Calculated properties

r2SCAN+rVV10 run on Au1 Ni1 Sn2 (space group P3̄m1) finished: density = 10.60 g/cm³, energy above competing phases = -24 meV/atom, cohesive energy = 4.09 eV/atom, states at Fermi level = 0.47 per eV per atom
r2SCAN+rVV10 run on Cd4 Se3 Te1 (space group R3m) finished: density = 5.66 g/cm³, energy above competing phases = 14 meV/atom, cohesive energy = 2.65 eV/atom
r2SCAN+rVV10 run on Al1 Na1 Te2 (space group I4/mcm) finished: density = 4.42 g/cm³, energy above competing phases = -5 meV/atom, cohesive energy = 3.28 eV/atom
r2SCAN+rVV10 run on CuHgSI (space group Pna21) finished: density = 6.79 g/cm³, energy above competing phases = 20 meV/atom, cohesive energy = 2.61 eV/atom; vs experimental value: CuHgSI (orthorhombic, low-temperature): density 6.71 g/cm³
r2SCAN run on Co8Pt3 (space group C2/m) finished: density = 13.06 g/cm³, energy above competing phases = 54 meV/atom, cohesive energy = 5.05 eV/atom, states at Fermi level = 0.79 per eV per atom
r2SCAN run on Al3 Ru1 Sc4 (space group Im3̄m) finished: density = 4.07 g/cm³, energy above competing phases = 29 meV/atom, cohesive energy = 4.68 eV/atom, states at Fermi level = 0.78 per eV per atom
r2SCAN+rVV10 run on P2 Se2 Te1 (space group C2/m) finished: density = 4.68 g/cm³, energy above competing phases = 110 meV/atom, cohesive energy = 2.95 eV/atom
r2SCAN+rVV10 run on Sn2Sb2Te4S (space group P-3m1) finished: density = 6.17 g/cm³, energy above competing phases = 29 meV/atom, cohesive energy = 3.07 eV/atom
r2SCAN run on Ag2 Ba1 O2 (space group I4₁/amd) finished: density = 6.88 g/cm³, energy above competing phases = 16 meV/atom, cohesive energy = 3.96 eV/atom
r2SCAN run on K3 Nd1 O6 Sb2 (space group P3̄m1) finished: density = 4.24 g/cm³, energy above competing phases = -44 meV/atom
r2SCAN run on Pt6 Ta1 Zn1 (space group P4/mmm) finished: density = 19.37 g/cm³, energy above competing phases = -39 meV/atom, cohesive energy = 6.05 eV/atom, states at Fermi level = 0.49 per eV per atom
r2SCAN run on Co4Ga3Ge (space group Im-3m) finished: density = 9.18 g/cm³, energy above competing phases = 45 meV/atom, cohesive energy = 4.02 eV/atom, states at Fermi level = 0.25 per eV per atom
r2SCAN+U run on schafarzikite (FeSb₂O₄) finished: density = 5.40 g/cm³, energy above competing phases = -15 meV/atom; vs experimental value: density 5.53 g/cm³ (schafarzikite, single crystal)
r2SCAN+rVV10 run on Nb2 Te9 (space group P1̄) finished: density = 6.13 g/cm³, energy above competing phases = 19 meV/atom, cohesive energy = 3.61 eV/atom
r2SCAN run on Gd2 O3 (space group R3̄) finished: density = 7.62 g/cm³, cohesive energy = 7.01 eV/atom; vs experimental value: Gd2 O3 (Ia-3): density 7.61 g/cm³
r2SCAN+rVV10 run on Cu2 Te1 (space group C2/m) finished: density = 7.51 g/cm³, energy above competing phases = 13 meV/atom, cohesive energy = 3.62 eV/atom, states at Fermi level = 0.23 per eV per atom; vs experimental value: Cu2 Te1 (hexagonal, P6/mmm): density 7.41 g/cm³ (calculated (X-ray) density); Cu2 Te1 (phase not stated): cohesive energy 3.18 eV per atom (heats of formation)